Computed values

We ran DFT (r2SCAN) on tetragonal Au₃SrGe (P4/nmm) and found that its crystal density is 11.27 g/cm3, its decomposition energy ΔE_d (compound minus competing phases) is -21 meV/atom, its cohesive energy (E_coh) is 3.73 eV/atom and its DOS at the Fermi level is 0.43 per eV per atom.

When a (011̄2)-oriented surface of rhombohedral CaNaCl₃ (R3̄) is calculated with DFT (r2SCAN), the E_surf is 0.3 J m⁻².

We ran DFT (r2SCAN) on cubic Cu₁₃Li₃ (Im3̄m) and found that its volume per atom is 12 Å3/atom.

When CaCN2 (R-3m) is calculated with derived from diffusion Monte Carlo on cohesion (with LDA's fixed nodes) and from the RPA on formation and cohesion (on r2SCAN's orbitals), the amount by which the random phase approximation underestimates the cohesive energy is 0.31 eV/atom.

When triclinic V₂MnTeO₇ (P1̄) is calculated with r2SCAN+U, the bulk modulus B_0 is 67 GPa.

We ran DFT (r2SCAN) on orthorhombic RuCaO₄ (Pbcn) and found that its volume per atom is 13 Å3/atom.

When a (101̄4)-oriented surface of rhombohedral AlScMgO₄ (R3m) is calculated with DFT (r2SCAN) (remark: may be polar), the E_surf is 1.7 J m⁻².

When Th6Mn23-type Fe₂₃Zr₆ is calculated with DFT (r2SCAN), the shear modulus is 65 GPa and the Young's modulus is 169 GPa.